Relaxed structures from a DFT study of interstitial Ru in MgZnO2 (Pmc21)

They can include metastable forms and reference structures, such as a clean host or a free molecule. Learned potentials proposed many of the starting structures, and made any amorphous part.

A periodic cell (Mg16O32RuZn16, charge +3, atomic moments summing to 1 μB), relaxed in r2SCAN with forces of up to 0.26 eV/Å left:
65
Lattice="-6.5291 5.614 5.1527 -6.5291 5.614 -5.1527 -6.5291 -5.614 5.1527" pbc="T T T"
Mg -9.741 4.672 -2.462
Mg -6.542 4.675 -2.518
O -8.14 3.742 -1.918
O -4.948 3.743 -1.916
O -9.79 6.535 -1.907
Mg -9.856 0.978 -0.057
Mg -3.237 0.985 -0.053
Zn -11.447 3.779 -0.066
Mg -6.554 0.907 -0.012
Zn -8.214 3.607 0.05
Mg -9.821 6.554 0.046
Zn -11.535 9.322 0.045
Zn -4.885 3.605 0.051
O -11.478 1.898 0.523
O -13.077 4.707 0.523
O -8.207 1.73 0.612
O -4.895 1.726 0.609
O -9.812 4.663 0.617
O -11.448 7.46 0.615
O -6.547 4.4 0.744
O -13.078 10.368 0.661
Zn -11.327 1.819 2.447
Zn -14.814 1.786 2.453
Mg -13.052 4.757 2.454
Mg -6.551 -0.988 2.564
Zn -8.188 1.821 2.593
Zn -4.912 1.816 2.588
Mg -16.327 4.611 2.584
Mg -9.833 4.601 2.592
Zn -14.692 7.494 2.588
Zn -11.464 7.501 2.596
Mg -9.881 -0.936 2.69
Mg -6.541 4.487 2.693
O -8.205 -1.883 3.077
O -4.891 -1.882 3.063
O -6.548 0.87 3.142
O -16.35 6.498 3.123
O -9.811 6.496 3.129
O -9.834 0.923 3.244
O -8.232 3.69 3.229
O -4.852 3.684 3.23
O -13.079 6.53 3.187
O -13.073 1.025 3.349
O -14.584 3.689 3.277
O -11.543 3.695 3.253
Ru -13.092 2.791 4.406
Mg -6.548 -4.665 5.074
Zn -8.184 -1.829 5.091
Mg -6.559 0.977 5.113
Mg -9.824 0.939 5.193
Zn -8.1 3.711 5.197
Zn -15.054 3.843 5.419
Zn -11.11 3.878 5.41
Mg -13.108 0.593 5.479
O -11.585 1.914 5.631
O -13.077 4.513 5.646
O -8.142 -3.711 5.692
O -14.615 1.893 5.657
O -9.818 -0.951 5.772
O -8.2 1.847 5.764
O -16.541 4.801 5.87
O -9.608 4.809 5.873
Zn -14.719 1.838 7.763
Zn -11.446 1.839 7.773
O -13.08 0.836 8.21

A periodic cell (Mg16O32RuZn16, charge +2), relaxed in r2SCAN with forces of up to 0.21 eV/Å left:
65
Lattice="-6.5291 5.614 5.1527 -6.5291 5.614 -5.1527 -6.5291 -5.614 5.1527" pbc="T T T"
Mg -6.572 4.68 -2.6
O -4.952 3.743 -2.047
O -8.207 3.767 -2.036
O -9.885 6.527 -1.917
Zn -8.152 3.816 -0.055
Mg -6.532 0.969 0.002
Mg -3.377 0.969 0.003
Zn -11.481 3.748 -0.037
Zn -4.95 3.785 -0.034
Mg -9.816 6.477 0.041
Mg -9.604 1.139 0.193
Zn -11.488 9.017 0.154
O -11.486 1.771 0.511
O -6.557 4.786 0.549
O -13.067 10.388 0.54
O -4.954 1.924 0.608
O -13.127 4.606 0.61
O -9.834 4.605 0.608
O -8.022 1.996 0.664
O -11.482 7.265 0.683
Mg -6.632 4.662 2.491
Mg -9.86 -0.937 2.552
Mg -6.583 -0.942 2.57
Mg -3.325 -0.938 2.569
Zn -4.957 1.85 2.58
Zn -14.836 1.905 2.649
Zn -11.489 1.877 2.57
Zn -8.129 1.907 2.645
Mg -13.116 4.635 2.583
Mg -9.847 4.632 2.582
Zn -14.712 7.504 2.57
Zn -11.478 7.434 2.675
O -8.228 -1.851 3.123
O -13.143 0.953 3.092
O -9.825 0.954 3.082
O -4.953 -1.853 3.151
O -6.556 0.91 3.234
O -11.482 3.735 3.151
O -14.76 3.777 3.182
O -8.203 3.777 3.186
O -4.952 3.801 3.171
O -13.136 6.51 3.19
O -9.825 6.507 3.192
O -16.392 6.533 3.288
Ru -18.007 5.606 4.406
Zn -8.277 -1.804 5.106
Mg -13.113 1.022 5.08
Mg -9.852 1.023 5.073
Zn -14.742 3.772 5.143
Zn -11.485 3.789 5.141
Zn -8.228 3.773 5.147
Mg -6.619 0.862 5.193
Mg -6.836 -4.474 5.325
O -9.872 -0.827 5.7
O -14.753 1.879 5.746
O -11.481 1.896 5.706
O -8.211 1.879 5.744
O -16.429 4.772 5.694
O -8.412 -3.623 5.822
O -13.122 4.72 5.756
O -9.846 4.72 5.756
Mg -9.801 -0.949 7.644
Zn -11.473 1.944 7.648
Zn -14.775 1.886 7.722
O -13.098 0.918 8.435

A periodic cell (Mg16O32RuZn16, charge +1, atomic moments summing to 2.8 μB), relaxed in r2SCAN with forces of up to 0.46 eV/Å left:
65
Lattice="-6.5291 5.614 5.1527 -6.5291 5.614 -5.1527 -6.5291 -5.614 5.1527" pbc="T T T"
Mg -9.765 4.672 -2.509
Mg -6.504 4.678 -2.506
O -8.139 3.738 -2.001
O -4.925 3.712 -1.945
O -9.684 6.527 -1.905
Mg -9.935 0.854 -0.184
Mg -6.523 0.942 -0.058
Mg -3.23 0.947 -0.008
Mg -13.06 0.974 0.038
Zn -11.386 3.722 0.031
Zn -4.9 3.748 0.013
Zn -8.15 3.759 -0.012
Zn -11.454 9.329 0.037
Mg -9.757 6.574 0.061
O -8.273 1.786 0.265
Mg -12.988 6.471 0.358
O -6.529 4.747 0.544
O -11.4 1.845 0.609
O -4.888 1.838 0.554
O -9.758 4.684 0.65
O -13.035 4.574 0.704
O -11.361 7.487 0.682
O -13.01 10.348 0.687
Zn -8.658 1.574 2.099
Zn -4.648 1.815 2.476
Mg -6.423 4.924 2.47
Mg -9.844 -1.058 2.572
Mg -6.47 -0.984 2.631
Zn -14.653 1.891 2.576
Zn -11.485 1.892 2.581
Mg -9.773 4.717 2.613
Mg -13.036 4.573 2.656
Zn -14.718 7.453 2.662
Zn -11.401 7.474 2.651
O -4.93 3.741 3.127
O -16.38 6.468 3.053
O -13.044 6.479 3.115
O -4.839 -1.864 3.207
O -8.149 -1.809 3.172
O -9.962 0.792 3.192
O -13.068 0.94 3.18
O -14.693 3.741 3.226
O -11.358 3.748 3.214
O -9.759 6.571 3.201
O -8.048 4.148 3.333
Ru -6.991 2.509 3.417
O -6.136 0.759 3.473
Mg -13.057 1.016 5.116
Zn -8.147 -1.874 5.153
Mg -9.794 0.925 5.166
Zn -14.683 3.753 5.211
Zn -11.405 3.768 5.199
Zn -8.155 3.786 5.427
O -9.789 -0.957 5.748
O -11.418 1.877 5.711
O -8.166 -3.747 5.758
O -8.174 1.823 5.806
O -14.662 1.879 5.791
O -16.341 4.682 5.753
O -13.047 4.729 5.807
O -9.802 4.726 5.832
Mg -9.763 -1.011 7.693
Zn -11.399 1.941 7.675
Zn -14.666 1.912 7.766
O -13.002 1.061 8.38

A periodic cell (Mg16O32RuZn16, atomic moments summing to 2 μB), relaxed in r2SCAN with forces of up to 0.39 eV/Å left:
65
Lattice="-6.5291 5.614 5.1527 -6.5291 5.614 -5.1527 -6.5291 -5.614 5.1527" pbc="T T T"
Mg -6.419 4.706 -2.773
O -8.106 3.805 -2.639
O -4.878 3.771 -2.061
O -9.792 6.497 -2.003
Ru -8.073 2.959 -0.872
Mg -9.782 0.885 -0.113
Mg -6.44 0.859 -0.105
Zn -11.194 3.745 -0.056
Zn -5.08 3.743 -0.065
Mg -13.021 1.089 0.009
Mg -3.221 1.08 0.021
Mg -12.987 6.493 -0.046
Mg -9.825 6.629 -0.032
Zn -11.322 9.341 0.001
O -12.984 10.375 0.367
O -12.987 4.606 0.483
O -8.105 1.657 0.64
O -11.335 1.867 0.558
O -4.903 1.864 0.56
O -11.446 7.502 0.572
Zn -8.145 4.44 0.948
O -9.989 4.947 0.94
O -6.293 4.941 0.938
Zn -14.676 7.096 2.337
Mg -3.279 -0.922 2.399
Mg -13.006 4.496 2.437
Zn -11.343 1.84 2.528
Zn -4.915 1.833 2.527
Mg -9.745 -0.966 2.565
Mg -6.499 -0.974 2.575
Zn -14.656 1.814 2.62
Zn -8.121 1.865 2.619
Zn -11.425 7.484 2.552
Mg -9.904 4.758 2.916
Mg -6.364 4.758 2.914
O -16.371 6.339 3.045
O -12.965 6.342 3.046
O -8.127 -1.868 3.111
O -4.831 -1.847 3.103
O -12.989 0.888 3.147
O -9.746 0.9 3.147
O -14.663 3.712 3.122
O -8.135 3.824 3.055
O -6.504 0.893 3.157
O -11.451 3.655 3.202
O -4.816 3.65 3.196
O -9.765 6.671 3.241
Zn -8.135 -1.88 5.079
Mg -9.799 0.875 5.096
Mg -12.968 1.009 5.12
Zn -14.659 3.75 5.107
Zn -11.451 3.717 5.162
Zn -8.125 3.721 5.223
O -9.794 4.754 5.537
O -9.808 -1.008 5.632
O -8.13 1.779 5.576
O -14.661 1.836 5.673
O -11.342 1.878 5.719
O -8.121 -3.72 5.8
O -16.268 4.677 5.753
O -13.04 4.659 5.762
Mg -9.792 -1.118 7.586
Zn -14.667 1.879 7.67
Zn -11.373 1.873 7.694
O -13.031 1.062 8.383

A periodic cell (Mg16O32RuZn16, charge +2), relaxed in r2SCAN with forces of up to 0.32 eV/Å left:
65
Lattice="-6.5291 5.614 5.1527 -6.5291 5.614 -5.1527 -6.5291 -5.614 5.1527" pbc="T T T"
Mg -6.549 4.659 -2.58
O -8.178 3.749 -1.997
O -4.906 3.747 -2.027
O -9.779 6.511 -1.918
Mg -3.228 0.95 0.01
Zn -8.186 3.732 -0.031
Zn -11.5 3.796 -0.047
Zn -4.856 3.792 -0.044
Mg -9.841 6.465 0.039
Zn -11.442 9.366 -0.002
Mg -10.058 1.124 0.174
Mg -6.305 1.118 0.188
O -8.182 1.754 0.513
O -13.099 4.767 0.542
O -9.826 4.597 0.615
O -6.536 4.591 0.613
O -11.436 7.474 0.594
O -13.064 10.313 0.606
O -11.634 1.976 0.666
O -4.724 1.973 0.667
Mg -13.029 4.647 2.488
Zn -14.704 7.548 2.499
Mg -6.551 -0.952 2.567
Mg -3.277 -0.955 2.571
Mg -9.805 -0.945 2.566
Zn -14.706 1.843 2.588
Zn -11.533 1.893 2.647
Zn -8.18 1.864 2.571
Zn -4.824 1.894 2.648
Mg -9.814 4.62 2.587
Mg -6.542 4.62 2.587
Zn -11.414 7.487 2.57
O -8.18 -1.891 3.098
O -4.918 -1.871 3.123
O -9.837 0.944 3.095
O -6.52 0.94 3.085
O -13.106 0.896 3.234
O -8.178 3.722 3.153
O -14.705 3.789 3.16
O -11.457 3.763 3.186
O -4.898 3.764 3.188
O -9.839 6.494 3.198
O -16.311 6.508 3.285
O -13.094 6.513 3.285
Ru -14.697 5.58 4.41
Zn -8.181 -1.849 5.121
Mg -9.808 1.006 5.082
Mg -6.546 1.005 5.076
Zn -11.43 3.749 5.147
Zn -8.172 3.767 5.143
Mg -6.599 -4.665 5.164
Mg -13.042 0.848 5.191
Zn -14.706 3.407 5.369
O -9.788 -0.846 5.698
O -11.448 1.859 5.75
O -8.175 1.876 5.708
O -16.29 4.761 5.705
O -13.115 4.753 5.707
O -8.178 -3.709 5.761
O -14.705 1.638 5.838
O -9.812 4.699 5.758
Mg -9.853 -0.97 7.641
Zn -11.464 1.867 7.724
Zn -14.706 1.791 7.836
O -13.043 0.879 8.351

A periodic cell (Mg16O32RuZn16, charge +1, atomic moments summing to 2.8 μB), relaxed in r2SCAN with forces of up to 0.31 eV/Å left:
65
Lattice="-6.5291 5.614 5.1527 -6.5291 5.614 -5.1527 -6.5291 -5.614 5.1527" pbc="T T T"
Mg -6.387 4.756 -2.816
O -8.039 3.811 -2.338
O -4.925 3.764 -2.003
O -9.798 6.486 -1.964
Zn -7.574 4.048 -0.523
Mg -9.916 0.726 -0.096
Zn -11.615 3.74 -0.068
Zn -11.448 9.284 -0.086
Mg -6.552 0.887 0.014
Zn -4.795 3.71 -0.029
Mg -9.837 6.591 0.013
Mg -3.291 1.034 0.065
Mg -13.061 6.529 0.056
O -13.034 10.333 0.418
O -11.463 1.816 0.519
O -4.967 1.858 0.609
O -13.135 4.675 0.644
O -6.28 4.851 0.575
O -11.466 7.473 0.605
O -8.265 1.457 0.756
Ru -9.202 3.164 0.895
O -10.144 4.864 0.89
Mg -3.256 -0.959 2.482
Zn -11.398 1.893 2.545
Mg -6.531 4.67 2.527
Zn -14.707 7.458 2.533
Mg -9.79 -0.987 2.583
Mg -6.532 -0.976 2.567
Zn -4.909 1.84 2.594
Zn -14.69 1.855 2.605
Mg -13.103 4.641 2.608
Zn -11.47 7.501 2.58
Zn -8.155 1.738 2.856
Mg -9.896 4.779 2.932
O -4.872 -1.855 3.143
O -13.037 0.922 3.142
O -8.182 3.749 3.111
O -4.911 3.727 3.105
O -16.321 6.486 3.12
O -8.151 -1.873 3.155
O -9.857 0.864 3.242
O -6.491 0.862 3.247
O -14.721 3.726 3.194
O -11.5 3.729 3.228
O -13.095 6.532 3.197
O -9.819 6.667 3.268
Mg -6.595 -4.64 5.065
Zn -8.175 -1.904 5.127
Mg -12.993 1.071 5.111
Mg -9.826 0.916 5.201
Zn -14.716 3.713 5.17
Zn -11.461 3.739 5.196
Zn -8.147 3.737 5.164
O -9.8 4.729 5.636
O -9.753 -0.952 5.748
O -14.695 1.815 5.71
O -8.176 1.851 5.683
O -8.167 -3.754 5.775
O -11.386 1.904 5.775
O -16.384 4.563 5.774
O -13.084 4.651 5.771
Mg -9.797 -1.013 7.689
Zn -14.711 1.871 7.688
Zn -11.431 1.858 7.734
O -13.081 0.933 8.275

A periodic cell (Mg16O32RuZn16, charge +3, atomic moments summing to 1 μB), relaxed in r2SCAN with forces of up to 0.25 eV/Å left:
65
Lattice="-6.5291 5.614 5.1527 -6.5291 5.614 -5.1527 -6.5291 -5.614 5.1527" pbc="T T T"
Mg -6.556 4.609 -2.676
O -8.192 3.692 -2.141
O -4.912 3.84 -2.017
O -9.789 6.441 -1.981
Mg -9.774 0.854 -0.15
Zn -11.516 3.808 -0.207
Zn -8.057 3.798 -0.212
Mg -13.024 0.996 -0.025
Mg -6.532 0.981 -0.047
Zn -4.914 3.773 -0.038
Mg -9.794 6.507 0.022
Zn -11.387 9.324 -0.037
Mg -3.254 1.164 0.085
Mg -12.991 6.534 0.052
O -13.044 10.328 0.506
O -11.297 1.93 0.648
O -8.236 1.909 0.616
O -4.955 1.907 0.617
O -9.781 4.545 0.645
O -13.026 4.669 0.596
O -6.556 4.66 0.615
O -11.39 7.465 0.596
Ru -9.805 2.854 1.762
Mg -3.258 -0.971 2.401
Mg -6.494 -1.011 2.493
Mg -9.793 -0.926 2.527
Mg -13.058 4.653 2.548
Zn -14.687 7.406 2.488
Zn -14.76 1.88 2.593
Zn -4.816 1.875 2.588
Mg -6.548 4.644 2.566
Zn -11.438 7.569 2.565
Zn -7.817 1.694 2.675
Zn -11.744 1.74 2.85
O -4.852 -1.93 3.02
O -9.789 1.093 3.031
O -8.285 3.656 3.031
O -8.145 -1.774 3.136
O -14.684 3.748 3.141
O -11.359 3.692 3.064
O -4.913 3.743 3.138
O -16.322 6.49 3.07
O -13.044 6.535 3.142
O -13.245 0.783 3.248
O -6.337 0.787 3.243
Mg -9.815 4.912 3.242
O -9.792 6.777 3.281
Zn -8.144 -1.839 5.113
Mg -9.782 0.954 5.095
Zn -14.727 3.71 5.12
Mg -13.137 0.902 5.221
Zn -11.494 3.719 5.188
Zn -8.097 3.712 5.178
O -9.792 4.754 5.466
O -11.45 1.834 5.608
O -8.136 1.843 5.63
O -9.792 -0.907 5.669
O -16.323 4.691 5.727
O -13.074 4.711 5.679
O -8.085 -3.701 5.774
O -14.727 1.85 5.755
Mg -9.799 -1.001 7.643
Zn -11.425 1.784 7.631
Zn -14.677 1.956 7.724
O -13.066 0.923 8.306

A periodic cell (Mg40O80RuZn40, charge +2), relaxed in r2SCAN:
161
Lattice="13.0582 0 0 6.5291 5.614 -10.3053 6.5291 11.228 5.1527" pbc="T T T"
Mg 16.323 4.653 -7.785
Mg 9.793 10.264 -7.753
Mg 6.543 4.666 -7.748
Mg 9.794 4.68 -7.727
Mg 13.046 4.663 -7.749
Zn 8.17 7.5 -7.732
Zn 11.417 7.497 -7.728
Zn 14.673 7.471 -7.707
Zn 17.968 7.473 -7.709
Mg 13.093 10.204 -7.718
Mg 19.55 10.205 -7.72
Mg 16.321 10.261 -7.717
O 16.322 6.51 -7.178
O 22.854 12.212 -7.193
O 6.546 6.53 -7.139
O 13.039 6.527 -7.136
O 9.792 6.55 -7.121
O 14.713 9.337 -7.121
O 17.929 9.339 -7.121
O 11.423 9.392 -7.132
O 21.22 9.393 -7.133
O 16.322 12.129 -7.098
O 13.242 12.04 -7.012
O 19.406 12.042 -7.014
Zn 4.903 3.757 -5.194
Zn 14.691 3.757 -5.193
Mg 6.536 6.572 -5.171
Mg 13.05 6.572 -5.169
Mg 16.323 6.555 -5.198
Mg 22.852 12.181 -5.159
Zn 8.168 3.764 -5.15
Zn 11.427 3.765 -5.15
Mg 9.793 6.576 -5.148
Zn 14.696 9.35 -5.145
Zn 8.153 9.352 -5.144
Zn 11.424 9.351 -5.143
Zn 17.941 9.351 -5.144
Mg 16.323 12.185 -5.134
Zn 14.704 14.977 -5.133
Zn 17.944 14.977 -5.14
Zn 21.216 14.976 -5.129
Zn 24.493 14.975 -5.127
Mg 13.128 12.139 -5.037
Mg 19.518 12.142 -5.039
O 22.854 15.978 -4.658
O 6.523 4.703 -4.562
O 13.07 4.703 -4.562
O 16.326 4.69 -4.593
O 8.158 7.476 -4.558
O 11.427 7.476 -4.557
O 14.698 7.461 -4.591
O 17.948 7.462 -4.592
O 9.79 10.324 -4.571
O 11.447 13.082 -4.638
O 21.2 13.082 -4.639
O 13.046 15.933 -4.586
O 16.325 15.946 -4.553
O 19.603 15.93 -4.587
O 9.796 4.703 -4.54
O 13.063 10.271 -4.51
O 16.319 10.316 -4.542
O 19.576 10.272 -4.511
O 14.721 13.11 -4.518
O 17.925 13.111 -4.52
Zn 4.9 1.887 -2.59
Zn 14.696 1.887 -2.59
Zn 8.11 1.986 -2.563
Zn 11.478 1.987 -2.567
Mg 16.324 4.642 -2.625
Mg 6.507 4.706 -2.589
Mg 9.793 4.7 -2.566
Mg 13.082 4.707 -2.59
Zn 8.153 7.494 -2.574
Zn 11.425 7.494 -2.573
Zn 14.699 7.484 -2.623
Zn 17.946 7.483 -2.624
Mg 9.791 10.27 -2.593
Mg 13.052 10.255 -2.555
Mg 16.321 10.279 -2.59
Mg 19.589 10.256 -2.556
Zn 11.435 13.09 -2.595
Zn 21.212 13.09 -2.597
Zn 14.72 13.107 -2.535
Zn 17.926 13.107 -2.535
O 11.428 14.977 -2.052
O 21.219 14.977 -2.051
O 4.898 3.767 -1.996
O 8.138 3.843 -1.97
O 11.45 3.844 -1.973
O 14.691 3.768 -1.998
O 16.322 6.522 -2.015
O 6.502 6.572 -1.951
O 9.79 6.568 -1.961
O 13.082 6.574 -1.953
O 8.166 9.375 -1.973
O 11.416 9.376 -1.972
O 14.706 9.361 -1.978
O 17.936 9.361 -1.978
O 13.064 12.142 -1.994
O 19.582 12.143 -1.994
O 9.794 12.152 -2.012
O 14.696 14.99 -1.987
O 17.95 14.99 -1.987
O 9.795 1.195 -1.865
O 16.323 12.114 -1.906
Mg 16.325 6.488 -0.084
Zn 14.611 9.412 -0.05
Mg 3.266 0.978 -0.004
Mg 6.524 0.981 0
Mg 13.064 0.984 -0.001
Zn 4.907 3.744 -0.009
Zn 14.681 3.746 -0.012
Zn 8.148 3.798 0.014
Zn 11.439 3.801 0.01
Mg 6.52 6.59 0.007
Mg 9.793 6.588 0.003
Mg 13.068 6.591 0.006
Zn 8.188 9.371 0.006
Zn 11.396 9.371 0.008
Zn 18.036 9.414 -0.05
Mg 9.795 12.2 -0.022
Mg 13.051 12.215 -0.013
Mg 19.598 12.217 -0.013
Mg 9.794 1.096 0.102
Mg 16.324 12.195 0.053
O 1.636 1.877 0.588
O 4.895 1.875 0.591
O 8.121 1.92 0.614
O 11.467 1.923 0.613
O 3.265 4.683 0.596
O 6.504 4.738 0.63
O 9.793 4.724 0.62
O 13.083 4.739 0.628
O 8.147 7.493 0.609
O 11.44 7.492 0.608
O 9.792 10.335 0.622
O 13.044 10.336 0.601
O 19.602 10.338 0.602
O 11.422 13.108 0.57
O 14.688 13.095 0.605
O 17.961 13.096 0.602
O 21.227 13.108 0.57
O 14.743 7.493 0.667
O 17.905 7.494 0.667
O 16.324 10.289 0.761
Ru 16.324 8.417 1.835
Zn 8.236 7.507 2.584
Zn 11.35 7.503 2.582
Mg 9.794 10.296 2.595
Mg 13.058 10.298 2.565
Mg 19.589 10.301 2.567
Zn 5.196 7.335 2.804
Zn 14.395 7.334 2.8
Mg 16.323 10.62 2.828
O 14.772 9.357 3.082
O 17.875 9.359 3.083
O 8.144 9.376 3.172
O 11.443 9.374 3.167
O 9.797 12.167 3.176
O 13.074 12.156 3.178
O 19.574 12.16 3.176

A periodic cell (Mg40O80RuZn40, charge +4, atomic moments summing to 1.9 μB), relaxed in r2SCAN with forces of up to 0.33 eV/Å left:
161
Lattice="13.0582 0 0 6.5291 5.614 -10.3053 6.5291 11.228 5.1527" pbc="T T T"
Mg 6.541 4.643 -7.767
Mg 16.317 4.639 -7.771
Zn 17.958 7.461 -7.76
Mg 9.796 4.613 -7.72
Mg 13.061 4.615 -7.713
Zn 8.16 7.443 -7.745
Zn 14.7 7.433 -7.74
Mg 9.808 10.154 -7.682
Mg 16.334 10.243 -7.729
Mg 19.583 10.248 -7.731
Zn 11.427 7.317 -7.609
Mg 13.06 10.141 -7.645
O 6.531 6.509 -7.172
O 16.331 6.502 -7.174
O 11.424 9.262 -7.176
O 17.961 9.336 -7.173
O 21.215 9.333 -7.166
O 9.75 6.48 -7.088
O 13.103 6.482 -7.08
O 14.712 9.319 -7.147
O 16.381 12.091 -7.073
O 19.523 12.095 -7.073
Zn 4.895 3.744 -5.29
Zn 8.192 3.706 -5.207
Zn 14.668 3.705 -5.203
Mg 6.528 6.534 -5.223
Mg 16.319 6.53 -5.226
Zn 8.121 9.296 -5.167
Zn 17.955 9.366 -5.209
Mg 13.121 12.121 -5.219
Mg 22.787 12.119 -5.225
Zn 17.957 14.944 -5.154
Zn 11.425 3.719 -5.133
Mg 9.77 6.514 -5.123
Mg 13.088 6.52 -5.111
Zn 11.421 9.276 -5.137
Zn 14.731 9.287 -5.148
Mg 16.359 12.143 -5.104
Mg 19.551 12.144 -5.104
Zn 14.697 14.97 -5.126
Zn 21.224 14.969 -5.125
Zn 24.491 15.054 -5.136
O 11.424 13.047 -4.85
O 17.953 7.445 -4.65
O 6.523 4.664 -4.63
O 16.333 4.661 -4.63
O 11.424 7.411 -4.562
O 9.782 10.26 -4.637
O 13.065 10.257 -4.641
O 14.698 13.063 -4.635
O 21.215 13.061 -4.636
O 13.073 15.943 -4.579
O 22.848 15.943 -4.582
O 9.78 4.652 -4.532
O 13.072 4.651 -4.538
O 8.121 7.42 -4.515
O 14.737 7.418 -4.495
O 16.329 10.262 -4.54
O 19.584 10.261 -4.547
O 17.955 13.081 -4.534
O 16.325 15.877 -4.533
O 19.591 15.869 -4.528
Zn 17.878 7.654 -2.767
Zn 4.891 1.78 -2.651
Mg 6.587 4.544 -2.718
Mg 16.259 4.594 -2.708
Zn 11.428 13.068 -2.741
Zn 8.168 1.847 -2.617
Zn 14.684 1.849 -2.623
Zn 11.431 1.878 -2.585
Mg 9.802 4.625 -2.573
Mg 13.048 4.631 -2.581
Zn 11.431 7.444 -2.575
Zn 8.231 7.508 -2.569
Mg 9.797 10.248 -2.635
Mg 13.053 10.24 -2.638
Mg 16.308 10.284 -2.573
Mg 19.595 10.271 -2.58
Zn 14.696 13.076 -2.626
Zn 17.961 13.097 -2.553
Zn 21.219 13.075 -2.626
Zn 14.676 7.476 -2.522
O 9.821 12.132 -2.082
O 13.034 12.129 -2.087
O 11.43 14.927 -2.112
O 8.155 3.738 -1.991
O 14.697 3.741 -2.003
O 11.428 3.753 -1.964
O 9.768 6.501 -1.967
O 13.082 6.503 -1.967
O 8.159 9.343 -1.994
O 11.423 9.334 -2.038
O 14.69 9.344 -1.995
O 17.951 9.381 -1.988
O 16.312 12.14 -1.986
O 19.603 12.131 -1.992
O 14.68 14.942 -2.027
O 21.236 14.941 -2.026
O 17.956 14.967 -1.961
O 6.288 6.4 -1.918
O 16.491 6.433 -1.931
O 4.889 3.922 -1.84
Ru 4.929 5.723 -0.769
Zn 14.636 3.727 -0.067
Mg 9.812 12.205 -0.096
Mg 13.041 12.21 -0.101
Mg 3.234 0.868 -0.002
Mg 6.57 0.858 0
Mg 9.791 0.984 -0.011
Mg 13.071 0.982 -0.01
Zn 8.199 3.73 -0.038
Zn 11.427 3.758 0.012
Mg 9.81 6.575 0
Mg 13.024 6.581 -0.003
Zn 8.203 9.417 -0.005
Zn 11.427 9.372 -0.034
Zn 14.643 9.43 -0.011
Zn 17.953 9.38 -0.024
Mg 16.321 12.175 -0.013
Mg 19.591 12.171 -0.018
Zn 4.945 3.386 0.19
O 3.503 4.826 0.518
O 17.955 7.376 0.476
O 1.676 1.897 0.573
O 8.127 1.884 0.578
O 11.432 1.878 0.566
O 9.761 4.708 0.606
O 13.103 4.713 0.604
O 6.38 4.778 0.562
O 11.416 7.495 0.584
O 16.325 10.279 0.591
O 19.583 10.276 0.587
O 9.823 10.364 0.575
O 13.023 10.372 0.576
O 11.427 13.131 0.566
O 14.67 13.065 0.559
O 17.958 13.056 0.585
O 21.239 13.061 0.556
O 4.902 1.63 0.679
O 8.307 7.581 0.704
O 14.515 7.597 0.706
Mg 6.67 6.716 0.944
Mg 16.163 6.753 0.899
Mg 9.817 10.321 2.544
Mg 13.031 10.323 2.544
Zn 11.422 7.494 2.568
Mg 16.311 10.317 2.564
Mg 19.597 10.315 2.561
Zn 8.428 7.625 2.719
Zn 14.421 7.628 2.72
O 6.573 6.515 2.98
O 16.267 6.519 2.956
Zn 4.888 7.539 3.047
O 17.955 9.42 3.139
O 11.424 9.377 3.151
O 8.177 9.453 3.181
O 14.672 9.457 3.183
O 9.812 12.192 3.187
O 13.034 12.196 3.189
O 16.318 12.172 3.172
O 19.597 12.168 3.174
